Calculated properties

Task: estimate the r²SCAN result for the (001) surface of EuC2 [I4/mmm] (ending in C over Eu).
Answer: outward relaxation of surface C atoms relative to the slab center -0.05 Å

Task: estimate the r²SCAN result for the (1 1 0) facet of Mg4B6O13 [I-43m, no. 217] (top layer half a layer of B, then 2 O).
Answer: outward relaxation of surface B atoms relative to the slab center -0.44 Å

Q: What does r²SCAN give for the (10-1) surface of La2Ti4O11 [C2/c] (ending in O over O and La)?
A: The outward relaxation of surface O atoms relative to the slab center is -0.14 Å.

Q: What does r²SCAN give for the (0 1 0) facet of orthorhombic Y2Mo3O12 [Pbcn, no. 60] (top layer 2 O, then 2 O, Mo and 2 Mo)?
A: The outward relaxation of surface O atoms relative to the slab center is -0.01 Å.

Task: estimate the r2SCAN+U result for the (10-10) surface of Mg2VO3 [P-3m1] (ending in MgO over VO).
Answer: outward relaxation of surface O atoms relative to the slab center -0.24 Å and outward relaxation of surface Mg atoms relative to the slab center -0.11 Å

Task: estimate the r²SCAN result for the (101) surface of YNiGa [Pnma] (ending in Y over YNi).
Answer: outward relaxation of surface Y atoms relative to the slab center -0.13 Å

Task: estimate the r2SCAN+U result for the (112) surface of NiSO4 [Cmcm] (ending in O over O).
Answer: outward relaxation of surface O atoms relative to the slab center 0.10 Å

Q: What does r²SCAN give for the (0 1 1) facet of CuAuF4 [P-1, no. 2] (top layer half a layer of Cu, then F)?
A: The outward relaxation of surface Cu atoms relative to the slab center is -0.81 Å.

Task: estimate the r2SCAN+rVV10 result for the (100) surface of Cs2ZnCl4 [Pnma] (ending in Cs over 2 Cl, Cl, Zn and Cs).
Answer: outward relaxation of surface Cs atoms relative to the slab center 0.07 Å

Task: estimate the r²SCAN result for the (010) surface of Ba3P3N7 [P2/c] (ending in 2 Ba over N).
Answer: outward relaxation of surface Ba atoms relative to the slab center -0.16 Å

Q: What does r²SCAN give for the (1 0 0) facet of Cu7Ag [P4/mmm, no. 123] (top layer half a layer of Cu, then Cu3Ag)?
A: The outward relaxation of surface Cu atoms relative to the slab center is -0.23 Å.

Q: What does r²SCAN give for the (10-10) facet of La3CoInS7 [P63, no. 173] (top layer half a layer of Co, then S)?
A: The outward relaxation of surface Co atoms relative to the slab center is -0.80 Å.